Calculated properties

SevenNet-0 (machine-learned potential) run on HfTiTaPd (No. 99) (remark: doubtful: it relaxed to a cell whose proportions differ from the given one's by over 8%; without LO-TO splitting) finished: highest zone-center phonon frequency = 200 cm⁻¹
r²SCAN run on Al3NPAs (P3m1) (remark: without LO-TO splitting) finished: highest zone-center phonon frequency = 691 cm⁻¹
HISS run on NbPt2 (No. 71) (remark: without LO-TO splitting) finished: highest zone-center phonon frequency = 207 cm⁻¹
HSE12 run on Ag2CdSiSSe3 (Cm) (remark: without LO-TO splitting) finished: highest zone-center phonon frequency = 487 cm⁻¹